DFT results

Formula	Symmetry	Case	Functional	Remark	Density of states within about 0.4 eV of the Fermi energy [states/eV per atom]
ZrCuSi2	P4/nmm	under -1% of biaxial strain in the (001) plane (on the ordered crystal's own axes)	r2SCAN	-	0.319
C15 NaAu2	-	cadmium atom occupying a sodium lattice site (CdNa), substitution level 1/8	PBE	-	0.259
InGaSbAs	P3m1, trigonal	selenium atom occupying an antimony lattice site (SeSb), 25% Se-doped	r2SCAN	-	0.191
ZrPt3Si4	Pm, monoclinic	neutral platinum monovacancy (VPt) (site 1 of 3), 32 atoms per supercell	r2SCAN	-	0.353
InAlNSb	R3m, rhombohedral	-	r2SCAN	doubtful	0.199
PtCuAl3	P-3m1, trigonal	neutral copper self-interstitial (Cu(i)), 30 atoms per supercell	LAK	-	0.206
Sn5Ge3	P-43m, cubic	-	PBE	doubtful	0.088
CSi2	P3m1, trigonal	neutral oxygen interstitial defect (O(i)), 24 atoms per supercell	r2SCAN	doubtful: the cells may differ in a second way, such as a distortion that only some of them made, so their differences needn't come from the stated change	0.148
HfZrN2	Pm, monoclinic	neutral hafnium monovacancy (VHf) (site 3 of 3), 24 atoms per supercell	r2SCAN	-	0.253
HfZr2CN2	P3m1, trigonal	-	WC	-	0.287
Zr2HfTiGe4Si4	C2	-	LDA	-	0.357
ZrTiMoSi6	P2, monoclinic	hafnium atom occupying a zirconium lattice site (HfZr), substitution level 1/4	PBEsol	-	0.298